Crystal; Symmetry; Case; Theory; Remark; Result
niobium molybdenum selenide (NbMo3Se8); P-6m2; phosphorus-for-selenium substitution (site 2 of 4), on 1 of 24 sublattice sites; r2SCAN+D3(BJ); -; "lattice parameter along the a axis 3.343 angstrom; c-axis length 25.65 angstrom; average distance from the dopant site to its 3 nearest neighbors 2.398 angstrom; atomic volume change ΔΩ/Ω0 -0.700 %"
Y-Sc compound YSc4; I4/m; (1 1 0) face, thickness t = 15.5 Å; DFT (r2SCAN); -; vacuum work function 3.07 eV
Fe2Zr2CSi2; C2/m; -; DFT-PBEsol; -; volume 13.3 Å³ per atom
Y-Ru-Pt compound Y4RuPt3; P4/mmm; neutral platinum vacancy (site 2 of 2), 32-atom cell, μi = μi(pure element); DFT-PBEsol; -; defect formation enthalpy ΔHf 2.24 eV
Y-Pt-Au-In compound Y3PtAu2In3; P-62m; (10-10) face, thickness t = 13.3 Å; hybrid DFT (HSE06); doubtful; N(E) within ~0.2 eV of EF 0.519 states/eV per atom
Rb2OsF2Br4; C2/m; S substituting for F, 1 in 8; hybrid DFT (HSE06); -; substitutional energy 3.37 eV
Rh-Au-Ga compound RhAuGa3; C2/m; -; DFT-PBEsol; without LO-TO splitting; highest optical phonon frequency at Γ 308 cm-1
InGaZnO4; R3m; Pt substituting for In, 1 in 4; r2SCAN+rVV10; -; "cell spin magnetic moment 0.906 μB; maximum site-projected spin moment 0.534 μB"